Calculated properties

We ran r2SCAN+rVV10 on a shorted capacitor of wurtzite Al0.67Sc0.33N (0001) between Mo(110) electrodes (8 cation planes thick, ordered alloy with zigzag chains of the rarer cation, bcc Mo strained to fit the film, abrupt single-domain model, with Nb in place of the metal of the electrode's first plane at its top interface, polarized away from the top interface, planes counted from the interface that the polarization points away from) (remark: not checked against measurements) and found that its density of states at the Fermi level in cation plane 1 is 0.051 per eV per cation, its density of states at the Fermi level in cation plane 2 is 0.0062 per eV per cation, its density of states at the Fermi level in cation plane 3 is 0.00087 per eV per cation, its density of states at the Fermi level in cation plane 4 is 0.00013 per eV per cation, its density of states at the Fermi level in cation plane 5 is 0.00029 per eV per cation and its density of states at the Fermi level in cation plane 6 is 0.0014 per eV per cation.